compound; symmetry; system; method; remark; result
amorphous InGaZnO4 of low density (5.53 g/cm³); -; "O atom (bonded to 4 In; 3.49 Å from the defect) at interstitial H (charge +1; as a hydroxyl; nearest metals In at 2.6 Å, In at 2.6 Å, In at 2.7 Å, Ga at 2.8 Å and Ga at 2.8 Å)"; HSE06 on r²SCAN geometries; "such values missed their lab check; a learned potential made the glass; includes a lasting rearrangement of the glass"; nuclear quadrupole coupling constant C_Q of ¹⁷O 3.40 MHz
the gas-phase reaction SeMePh → SeMe + Ph; -; -; a collision-limit estimate on r²SCAN-D4//PBE0-D3(BJ); not checked against measurements; "upper bound on log10(k∞/s⁻¹) at 200 °C -13.6; upper bound on log10(k∞/s⁻¹) at 300 °C -8.0; upper bound on log10(k∞/s⁻¹) at 400 °C -4.0"
removal of NH3 from gaseous TiF(NH3) to leave TiF; -; -; PBE0-D3(BJ)//ωB97X-D3(BJ); "not checked against measurements; a ground state's spin is unsure"; bond strength (BDE, 0 K) 0.98 eV
reaction RhF6(g) + 3 chd(g) → Rh(s) + 3 C6H6(g) + 6 HF(g); -; chd: 1,3-cyclohexadiene; ωB97M-V with measured sublimation enthalpies; this method missed its lab check; ΔrH(298 K) -11.25 eV
ZrCp2Cl2 adsorbed on bare Cu(111); -; coverage 1.14 per nm², intact; r²SCAN+rVV10; this method missed its lab check; adsorption energy E_ads (negative = exothermic) -1.16 eV
aqueous [MoF(H2O)5]²⁺; -; octahedral, quartet; ωB97M-V/SMD//B3LYP-D4 with 12 explicit outer waters; -; summed IAO partial charge of the outer waters 0.69 e
a-HfO2 with a surface OH coverage of 6.7 per nm²; -; "reaction O-H* + Hf(MeCp)2Me2 → O-Hf(MeCp)Me2* + MeCpH (Hf(MeCp)2Me2 = dimethylbis(methylcyclopentadienyl)hafnium) at a full inhibitor layer of bis(dimethylamino)dimethylsilane (bound by SiMe2(NMe2)2 + H* → SiC4H12N* + C2H7N; 1.7 per nm²), 1.19 nm² cell"; optB88-vdW//r²SCAN+rVV10; "not checked against measurements; a higher saddle may lie on the way; a surface atom is drawn up, over an unknown barrier; an unconfirmed saddle; crowded by its periodic images; one patch of a glass that a learned potential made"; activation energy Ea referenced to the adsorbed state 3.04 eV
short-circuited TaN(111)/wz-ZnO(0001)/TaN(111) heterostructure with each electrode terminated by its N plane; -; 8 cation planes thick, rock-salt TaN strained to fit the film, abrupt single-domain model; r²SCAN+rVV10; not checked against measurements; "lower principal misfit strain in the electrode fitted to the film (+ tensile, − compressive) 4.0 %; higher principal misfit strain in the electrode fitted to the film (+ tensile, − compressive) 4.0 %"
amorphous SiO2 surface at a coverage of 4.1 OH per nm²; -; "Si atom (in a molecule with no bond to the surface; bonded to O and 3 C) of intact adsorbed SiMe3(OEt), coverage 0.69 per nm²"; r²SCAN ΔSCF on r²SCAN+rVV10 geometries; "its lab check passed, but had no case like this; one small patch, and a learned potential made the glass; the surface is metastable, as it has a lower form"; "Si 2p3/2 core-level binding energy (CLBE, from the surface's pre-adsorption vacuum level, aligned to one measured peak) 106.11 eV; XPS chemical shift of Si 2p3/2 from the substrate component -2.75 eV; initial-state Si 2p3/2 chemical shift referenced to the substrate signal -2.46 eV; screening component of the substrate-referenced silicon 2p3/2 binding-energy shift -0.29 eV"
c-Si (Fd-3m) at a substitutional As doping level of 2.3×10²⁰ cm⁻³ (atomic fraction 0.463%); -; periodic array of neutral dopants, at the undoped r2SCAN lattice, no spin-orbit coupling; LAK on r²SCAN geometries; the same calculation in HSE06 missed its lab check; "EF − EV 1.241 eV; electron Drude effective mass 0.335 m_0; bare plasma frequency ωp 0.973 eV"
stack of pseudomorphic Si on Si0.75Ge0.25(001); -; interface 1; HSE; this method missed its lab check; valence band offset (VBM of Si0.75Ge0.25 less that of Si) 0.16 eV
amorphous Al2O3 with an areal fluorine density of 7.2 atoms/nm²; -; etch step HF(g) → F (on 1 Al) + H (on 1 O) (HF splitting its H-F bond, starting over Al and O), 1.11 nm² cell; r²SCAN+rVV10; "one patch of a glass that a learned potential made; the surface is metastable, as it has a lower form"; "scissile F–H bond length in the transition structure 1.06 Å; ν_imag(TS) (lower bound) 316 cm-1"
NbH3Cp2 adsorbed on Si-terminated NbSi2(10-12); -; -; rev-vdW-DF2; this method missed its lab check on binding energies; "G_ads (harmonic), 10 Pa, 200 °C -0.15 eV; G_ads (harmonic), 10 Pa, 300 °C 0.12 eV; G_ads (harmonic), 10 Pa, 400 °C 0.39 eV"
CCHCH(C)O adsorbed on Ir(211); -; -; rev-vdW-DF2; -; "shortest C-Ir distance (adsorbate C, surface Ir) 1.97 Å; shortest O-Ir distance (adsorbate O, surface Ir) 2.09 Å; d_max(C-C) within the adsorbate 1.56 Å; d(C–H) in the adsorbate 1.10 Å; d(C–O) in the adsorbate 1.47 Å"
isolated Ge⁰–Cd⁰ atom pair; -; lowest electronic state found, relative to the separate atoms; scalar-relativistic Hartree-Fock; not checked against measurements; "interaction energy ΔE_int at 0.8 Å 448.2 eV; interaction energy ΔE_int at 0.9 Å 285.6 eV; interaction energy ΔE_int at 1 Å 178.5 eV; interaction energy ΔE_int at 1.1 Å 111.6 eV; interaction energy ΔE_int at 1.2 Å 70.89 eV; interaction energy ΔE_int at 1.3 Å 45.80 eV"
Mo2C; Pbcn, #60; Ru on the C site, rich limits set by the pure elements or spontaneous vacancies, ignoring other compounds; RPBE on r²SCAN geometries; not checked against measurements; "heat of solution of bulk ruthenium at the Mo-rich limit 4.46 eV; heat of solution of bulk ruthenium at the C-rich limit 5.01 eV"
a-InGaZnO (In:Ga:Zn = 4:1:1); -; "O atom (neighbours Ga at 1.87 Å (which has 4 O), Ga at 1.88 Å (3 O), In at 2.15 Å (5 O); 3.97 Å from the defect) at an O vacancy holding one H (charge 0; as H on metal; the missing O was bonded to 3 In and 1 Ga; nearest metals In at 2.1 Å, In at 2.4 Å, Ga at 2.6 Å, In at 3.0 Å and In at 3.0 Å)"; LAK on r²SCAN geometries; "a learned potential made the glass; this form is never the stable one in HSE06"; "s-orbital spin population in the atom's PAW sphere 0.005 electrons; p spin population ρp inside the atom's PAW sphere 0.055 electrons"
gas-phase negative ion formation via e⁻ + TeOF3 → TeF3 + O⁻; -; -; ωB97M-V//ωB97X-D3(BJ); not checked against measurements; 0 K thermochemical threshold energy 1.45 eV
BN; F-43m, #216; H in an interstitial position, charge -1, no free-carrier scattering, 1e20 defects/cm³; PBEsol (partly with r²SCAN force constants) + T-matrix and Boltzmann transport; "the same calculation in r2SCAN missed its lab check on dopants that give free carriers; the defect's scattering is probably a little low"; "phononic thermal conductivity kph at 200 K 842 W/m·K; phononic thermal conductivity kph at 400 K 349 W/m·K; phononic thermal conductivity kph at 600 K 279 W/m·K"
reaction 1/2 [NiCl2]2(g) + 6 SiH2I2(g) → NiSi2(s) + 3 SiI4(g) + SiCl2(g) + 6 H2(g); -; -; r²SCAN+rVV10//rev-vdW-DF2; this method missed its lab check, putting depositions too far uphill; "ΔE_elec of reaction -1.71 eV; ΔrG at 200 °C, pi = 1 bar for every gas -3.11 eV; ΔrG at 300 °C, pi = 1 bar for every gas -3.35 eV; ΔrG at 400 °C, pi = 1 bar for every gas -3.61 eV"
gas-phase electron-impact dissociative ionization e + NbF5(C2H4) → NbF5⁺ + C2H4 + 2e; -; -; ωB97M-V//ωB97X-D3(BJ); not checked against measurements; 0 K thermochemical threshold energy 13.59 eV
the reaction MoH2(EtCp)2* + H* → MoH2(EtCp)* + EtCpH* on Mo(110); -; EtCpH: 1-ethylcyclopentadiene; optB88-vdW//rev-vdW-DF2; "the same calculation in rev-vdW-DF2 missed its lab check; a much lower path may exist; only an estimate, as no saddle converged"; reaction barrier referenced to the separately adsorbed reactants 2.34 eV
adsorbed HfF4 on a bare α-MoO3 (010) surface; -; coverage 0.77 per nm², intact; RPBE-D3//r²SCAN+rVV10; not checked against measurements; adsorption energy E_ads (negative = exothermic) -0.35 eV
amorphous indium gallium oxide with an atomic In:Ga ratio of 1:5; -; "11 O atoms (those within 4 Å of the defect) at an O vacancy (charge +2; the missing O was bonded to 3 Ga; nearest metals Ga at 2.0 Å, Ga at 2.2 Å, Ga at 2.3 Å, Ga at 3.2 Å and Ga at 3.9 Å)"; r²SCAN; "not checked against measurements; a learned potential made the glass; without the cell's charged background, about 0.2 eV higher per unit of positive charge"; average initial-state O 1s core-level binding energy shift relative to the same atoms in the defect-free structure 0.37 eV
wurtzite GaN; P63mc; O on N's site next to interstitial H, in its lowest form at each charge; HSE; "the pair may not be bound; not checked against measurements"; "relaxation volume of the defect with charge +2, electron chemical potential at the VBM 5.5 Å3; relaxation volume at charge +2, Fermi level at the bottom of the conduction band 17.7 Å3; strain derivative of the defect formation energy, dE_f/dε, for biaxial tension in the (001) plane, q = +2, EF at the VBM -142 meV/%; strain derivative of the defect formation energy for uniaxial stress along [100] (tensile strain positive), charge state +2, EF at the VBM, minimum over defect orientations -80 meV/%; maximum strain derivative of the defect formation energy over orientations, uniaxial tension along [100], charge state +2, Fermi level at the VBM -30 meV/%"
clean (10-10) surface of AlN; -; "F atom (bonded to W; F-W 1.82 Å; one of 2 alike) of intact adsorbed WF6, coverage 1.08 per nm²"; r²SCAN ΔSCF on r²SCAN+rVV10 geometries; "not checked against measurements; partly dissociated, with a bond stretched by over 18%; at best metastable, as a reacted form is lower; less sure, as electrons probably drifted into a level that the hole pulls down"; "F 1s binding energy minus that of F bonded to W in gaseous WF6 -2.36 eV; F 1s final-state shift (screening part only) vs. W-bonded F in WF6(g) -1.80 eV"
rutile SnO2; -; Ti on the Sn site, neutral, averaged over directions; PBEsol (partly with r²SCAN force constants) + T-matrix and Boltzmann transport; the same calculation in r2SCAN missed its lab check; number density of defects degrading the 300 K lattice thermal conductivity by 10% 9.6e+19 per cm³
polar o-Hf0.5Zr0.5O2 with 3.12% of the cations replaced by Mg and 1.56% of the O sites left vacant as compensation; -; (001) film at +2% biaxial strain, one quasi-random Zr16Hf15MgO63 cell, lowest unconstrained path found for polarization reversal in 32 formula units; r²SCAN+rVV10; -; "volume per cation at the transition state 34.59 Å3; calculated electronic band gap (at the transition state) 4.13 eV"
isolated Te⁰–Hg⁰ atom pair; -; lowest electronic state found, relative to the separate atoms; scalar-relativistic ωB97M-V; not checked against measurements; interaction energy ΔE_int at 2.6 Å -0.117 eV
Si(001)-(2×1):H with one Sb atom in the nearest like top-layer position not directly bonded to the reaction site, which is itself not part of the H coverage; -; reaction Cl* + H* → HCl(g) (recombinative desorption) at neighbouring atoms of two dimers in one row (Si-Cl and Si-H), no H on Sb, 2.36 nm² cell; r²SCAN+rVV10; not checked against measurements; "reaction energy including product desorption 3.17 eV; ΔE(ads. products), pre-desorption reaction energy 2.99 eV; desorption energy of the gas-phase product 0.18 eV"
MoOCl(NH2) → MoCl(NH2) + O (gas phase); -; -; ωB97M-V//ωB97X-D3(BJ); "not checked against measurements; a ground state's spin is unsure"; bond strength (BDE, 0 K) 6.42 eV
one Ar atom on free-standing monolayer h-BN with a divacancy; -; at the transition state for passing through; r²SCAN+rVV10; bonds of the sheet break open; "guest–midplane distance 0.44 Å; lateral separation from the defect centre 0.34 Å; Bader charge q on the Ar atom -0.04 e; shortest guest–sheet Ar–B distance 2.00 Å; average in-plane displacement of the opening's nearest atoms away from the guest 0.40 Å; maximum displacement of the membrane atoms 0.96 Å"